First-principles data

Ba2Pb3SrB2N6 [I4mm] | vdW-DF3-opt1 (remark: doubtful: the cell and its end members may not have kept one structure) | enthalpy of mixing ΔH_mix from the P4/mmm end members Sr2BaBN3 and Pb2BaBN3: -33.58 meV atom⁻¹